RbAuSnSe3 (C2/m)
functional: r2SCAN+rVV10
magnetic moment: 0.00 μB/atom

Sc3P2Te (P6_3/mmc, #194)
functional: r2SCAN meta-GGA
magnetic moment: 0.00 μB/atom

Pb3NiTb5 (P6_3/mcm, #193)
functional: r2SCAN meta-GGA
remark: 4f moments left out
magnetic moment: 0.00 μB/atom

Zn4TeS3 (P-43m, #215)
functional: HSE06+D3
magnetic moment: 0.00 μB/atom

Al12Sr8O24TeSe (P-43m, #215)
functional: HSE06 hybrid DFT
magnetic moment: 0.00 μB/atom

Hg2Sb2O7 pyrochlore
functional: DFT (PBEsol)
magnetic moment: 0.00 μB/atom

Al3Ni2Er (P6/mmm, #191)
functional: r2SCAN meta-GGA
remark: 4f moments left out
magnetic moment: 0.00 μB/atom

Ag8Mg15HgGa8Te32 (I-4)
functional: HSEsol
magnetic moment: 0.00 μB/atom

HgP2 (P4_32_12, #96)
functional: HSE06 hybrid DFT
magnetic moment: 0.00 μB/atom

Cd3BeTe4 (I-42m)
functional: r2SCAN meta-GGA
magnetic moment: 0.00 μB/atom

Lu2Te3 (Fddd)
functional: r2SCAN+rVV10
magnetic moment: 0.00 μB/atom

Ni4Dy3Si4 (Immm, #71)
functional: r2SCAN meta-GGA
remark: 4f moments left out
magnetic moment: 0.00 μB/atom

HfMnBr6 (R3, #146)
functional: r2SCAN+rVV10
magnetic moment: 0.00 μB/atom

Cu4ScP2 (P4_2/mnm, #136)
functional: r2SCAN meta-GGA
magnetic moment: 0.00 μB/atom

La12Ni6Al (Im-3)
functional: r2SCAN meta-GGA
magnetic moment: 0.00 μB/atom

Pt5Ge (C2/m, #12)
functional: r2SCAN meta-GGA
magnetic moment: 0.00 μB/atom

MgNa2Br4 (I4/mmm, #139)
functional: r2SCAN+rVV10
magnetic moment: 0.00 μB/atom

Bi8Ca8TlK7Cl48 (P-3, #147)
functional: HSEsol
magnetic moment: 0.00 μB/atom

Zr2BN (Cmcm)
functional: r2SCAN meta-GGA
magnetic moment: 0.00 μB/atom

LaSrN2 (C2/m, #12)
functional: r2SCAN meta-GGA
magnetic moment: 0.00 μB/atom

BiLiO2 (Ibam, #72)
functional: r2SCAN+rVV10
magnetic moment: 0.00 μB/atom

ScCu3Se3 (R-3, #148)
functional: r2SCAN meta-GGA
magnetic moment: 0.00 μB/atom

TiGdNaO4 (Pbcm, #57)
functional: r2SCAN meta-GGA
magnetic moment: 0.00 μB/atom

LaIr2In7 (I4/mmm)
functional: r2SCAN meta-GGA
magnetic moment: 0.00 μB/atom

NiAgIn4 (P4/nbm)
functional: r2SCAN meta-GGA
magnetic moment: 0.00 μB/atom

Ga5AgSe4S4 (P-4, #81)
functional: r2SCAN meta-GGA
magnetic moment: 0.00 μB/atom

SnAu2HgTe2Se2 (C2, #5)
functional: HSEsol
magnetic moment: 0.00 μB/atom

CuLu2CsSe4 (Cmcm, #63)
functional: r2SCAN meta-GGA
magnetic moment: 0.00 μB/atom

CuZn2InS4 (Pmn21)
functional: r2SCAN meta-GGA
magnetic moment: 0.00 μB/atom

BiSbTe3 (R3m, #160)
functional: r2SCAN+rVV10
magnetic moment: 0.00 μB/atom

Zn7MgSe8 (F-43m, #216)
functional: HSE06 hybrid DFT
magnetic moment: 0.00 μB/atom

Sc6Ni2Ge (Immm)
functional: r2SCAN meta-GGA
magnetic moment: 0.00 μB/atom